Computed values

Si(110), with one H on each top Si atom, etch step (*Si)SiF3 → *SiF + SiF2(g) (SiF2 leaving; once the site has reacted with 2 HF), 1.25 nm² cell
functional: r2SCAN+rVV10
remark: may include the relief of strain in an etched pit
final-state length of the newly formed Si–F bond: 1.63 angstrom